Simulation summary

| Compound | Space group | Functional | Calculated VBM–CBM gap [eV] |
|---|---|---|---|
| MgHgZn2S4 | R3m | DFT-HSE06 | 2.01 |